First-principles data

freestanding (100)-oriented brookite (Pbca) TiO2 film 2 cation layers thick, indexed on a 9.2 × 5.4 × 5.1 Å cell, bare / HSE06 on r2SCAN+rVV10 geometries (remark: not checked against measurements; the film left that phase as it relaxed, and what it became depends on the search; these methods wrongly put other TiO2 phases below rutile) / relative energy E_rel (bulk P42/mnm rutile = 0): 526.8 meV per cation